Computed values

Ta<sub>6</sub>CN<sub>5</sub> in Amm2, no. 38 by r2SCAN => C–neighbour distance averaged over the 5 closest atoms 2.149 angstrom